AlInP$_{2}$ (space group No. 115) / HSE / theoretical E$_{gap}$: 2.33 eV [experimental value: Al0.5In0.5P (alloy, F-43m): smallest direct gap = 2.61 eV (film, 6e+17 carriers per cm³, p-type cladding layer in laser structure, photoreflectance)]
PdNi (space group C2/m) / MACE-MPA-0 (machine-learned potential) / G$_{VRH}$: 51.41 GPa / Young's modulus E in the Hill approximation: 140.0 GPa / ν$_{H}$: 0.361 / polycrystalline P-wave velocity: 4.791 km/s / v$_{t}$ (polycrystal): 2.232 km/s / θ$_{D}$ from elastic constants: 315.9 K
chalcopyrite cadmium silicon arsenide, Zn-on-Cd substitution, 1 in 8 / r²SCAN / lattice parameter along the a axis: 5.882 angstrom / lattice constant c: 10.94 angstrom / average of the 4 shortest interatomic distances from the doping site: 2.522 angstrom / volume change per atom: -1.278 %
ScNbSi$_{2}$ (100) (space group No. 31), 7.3 Å film / GGA-PBE (remark: doubtful: it includes the strain energy of another functional's geometry) / specific surface energy: 1.77 J/m²
MnCoP (space group P-62m) / revPBE (remark: doubtful: the average over energy may be far from the value at the Fermi level itself, and can even change the other way) / DOS within ~0.4 eV of E$_{F}$: 0.641 states/eV per atom / spin polarization near E$_{F}$: -28.67 %
In$_{2}$AlGa$_{3}$N$_{6}$ (space group No. 1) / GGA-PBE / hole conductivity effective mass (directional harmonic mean): 0.415 m₀
HfCo$_{2}$ (space group No. 227), neutral vacancy on the Hf sublattice, 24-atom cell, Hf-rich / GGA-PBEsol / formation energy E$_{f}$: 2.47 eV
In$_{2}$Al$_{2}$SbAs$_{3}$ (space group No. 160), Hg-on-Al substitution (next to 1 As and 3 Sb), 1 in 8 / GGA-PBEsol / lattice parameter along the a axis: 4.241 angstrom / lattice constant c: 42.14 angstrom / average of the 4 shortest interatomic distances from the doping site: 2.701 angstrom / volume change per atom: 0.824 %
WMoSTe$_{3}$ (space group No. 8), freestanding sheet, 1 layer / LDA / theoretical E$_{gap}$: 1.07 eV
HfSTe, freestanding sheet / rSCAN / CBM depth below vacuum: 4.69 eV
TaC (space group I4/mmm), neutral O interstitial, under -1.6% of biaxial strain in the (001) plane, 32-atom cell, C-rich / GGA-PBEsol (remark: doubtful: it includes the strain energy of another functional's geometry) / formation energy E$_{f}$: 2.02 eV
PbC2O4 (space group P-1), sheet, 2 layers / LDA / CBM depth below vacuum: 3.06 eV
WMo3S8 (space group Pm), sheet, 1 layer / r²SCAN / CBM depth below vacuum: 4.14 eV
PtCoO$_{2}$ (11$\bar{2}$0) (space group No. 166), 7.0 Å film / GGA-PBEsol / mean nearest-neighbour distance: 1.886 angstrom / separation of the film's two opposite outermost atomic planes: 5.589 angstrom / closest atom–atom distance: 1.836 angstrom
wurtzite zinc(II) sulfide (10$\bar{1}$0), 6.7 Å film / GGA-PBE / E$_{vac}$ − E$_{VBM}$: 6.02 eV [experimental value: ZnS (phase not stated): ionisation energy = 7.5 eV (photothreshold)]
Ga$_{4}$AlPAs$_{4}$ (100) (space group No. 44), 8.0 Å film / GGA-PBEsol (remark: doubtful: the k-points may have missed a band edge, or a crossing of bands) / theoretical E$_{gap}$: 0.98 eV